Computed values

- tetragonal Al2 Ga1 Y1 in P4/mmm, no. 123, Si substitutional on Al (Si_{Al}), substitution level 1/16: r²SCAN+SOC (remark: doubtful: it includes the strain energy of another functional's geometry) substitution energy E_sub 0.38 eV
- triclinic Al2 Y8 Zn1 in P-1, no. 2, La substitutional on Y (La_{Y}) (next to 2 Al, 10 Y and 1 Zn), substitution level 1/24: BLYP (remark: doubtful: it includes the strain energy of another functional's geometry) substitution energy E_sub 0.06 eV
- monoclinic Al1 K3 O3 in C2/m, no. 12, Ge substitutional on Al (Ge_{Al}), substitution level 1/4: r²SCAN+rVV10 substitution energy E_sub 4.45 eV
- BeZn3Te4 in P-4m2, Cl substituting for Te (next to 2 Be and 2 Zn), 1 in 16: HSE (remark: doubtful: it includes the strain energy of another functional's geometry) substitution energy E_sub 1.50 eV
- orthorhombic Ag1 Ba1 La1 S3 in Cmcm, no. 63, Bi substitutional on S (Bi_{S}) (5-fold site), substitution level 1/18: SevenNet-l3i5 (machine-learned potential) substitution energy E_sub 2.86 eV
- trigonal Al2 Ca2 Se5 in P-3m1, no. 164, Zn substitutional on Al (Zn_{Al}), substitution level 1/8: rev-vdW-DF2 substitution energy E_sub 1.18 eV
- A15 Mo3Al, As substitutional on Mo (As_{Mo}), substitution level 1/24: PET-OMAD-S (machine-learned potential) substitution energy E_sub 1.39 eV
- orthorhombic Mg1 P2 in Cmce, no. 64, Sb substitutional on P (Sb_{P}) (3-fold site), substitution level 1/48: HSE substitution energy E_sub 0.96 eV
- tetragonal Ag1 Cd1 Cs1 Te2 in I-4m2, no. 119, Al substitutional on Cd (Al_{Cd}), substitution level 1/5: HSE (remark: doubtful: it includes the strain energy of another functional's geometry) substitution energy E_sub 1.23 eV
- tetragonal Au1 Ga2 Zr1 in P4/mmm, no. 123, Li substitutional on Ga (Li_{Ga}), substitution level 1/16: HSE (remark: doubtful) substitution energy E_sub 0.32 eV
- orthorhombic Co1 Pt1 Ti1 W1 in Pmmm, no. 47, Ta substitutional on Ti (Ta_{Ti}), substitution level 1/8: SevenNet-0 (machine-learned potential) (remark: doubtful: it relaxed to a cell whose proportions differ from the given one's by over 8%) substitution energy E_sub 0.63 eV
- tetragonal Cd1 Ge2 Mg1 P4 in I-4, no. 82, Ag substitutional on Cd (Ag_{Cd}), substitution level 1/5: MACE-MPA-0 (machine-learned potential) substitution energy E_sub 0.37 eV